* orthorhombic BaCu2Si [Pmmn, No. 59], using the BaNi2Si cell parameters: r²SCAN phonon-limited resistivity at 300 K 28 μΩ cm